Calculated properties

Q: What does HSE06 on r²SCAN geometries give for an O atom (of a hydroxyl; neighbours Zn at 2.12 Å (which has 4 O), In at 2.22 Å (6 O), In at 2.38 Å (4 O); H at 0.975 Å; 0.98 Å from the defect) at interstitial H (charge -1; as a hydroxyl; nearest metals Zn at 2.7 Å, Ga at 2.7 Å, Zn at 2.7 Å, In at 2.8 Å and In at 3.0 Å) in In-Ga-Zn oxide (amorphous, 4:2:3 metal atomic ratio) (remark: such values missed their lab check; a learned potential made the glass; metals trap two of the electrons, and in HSE06 such forms are almost never as stable as charge +1; includes a lasting rearrangement of the glass)?
A: The C_Q(¹⁷O) is -5.57 MHz and the electric field gradient asymmetry parameter is 0.62.

Task: estimate the r²SCAN result for an O atom (bonded to 1 In, 1 Ga and 2 Zn; 2.93 Å from the defect) at interstitial H (charge -1; as H on metal; nearest metals Ga at 1.7 Å, Zn at 1.8 Å, Ga at 2.9 Å, Zn at 2.9 Å and Ga at 3.2 Å) in non-crystalline InGaZnO4 (remark: such values missed their lab check; a learned potential made the glass; usually not the lowest form at this charge).
Answer: C_Q(¹⁷O) 2.98 MHz and electric field gradient asymmetry parameter 0.48

Task: estimate the r²SCAN result for an O atom (bonded to 3 In and 1 Zn; to 2 In, 1 Ga and 1 Zn without the defect; 2.71 Å from the defect) at an O vacancy (charge +2; the missing O was bonded to 3 In and 1 Zn; nearest metals In at 2.2 Å, In at 2.2 Å, In at 2.4 Å, Zn at 2.9 Å and In at 3.6 Å) in amorphous In-Ga-Zn oxide (In:Ga:Zn = 2:1:1) (remark: such values missed their lab check; a learned potential made the glass; includes a lasting rearrangement of the glass).
Answer: C_Q(¹⁷O) 2.07 MHz and electric field gradient asymmetry parameter 0.52

Task: estimate the LAK on r²SCAN geometries result for an O atom (bonded to 3 Ga at 1.86 to 2.04 Å) in In-Ga-Zn oxide (amorphous, 1:3:2 metal atomic ratio) (defect-free, quenched sample 7) (remark: such values missed their lab check; a learned potential made the glass).
Answer: C_Q(¹⁷O) 5.90 MHz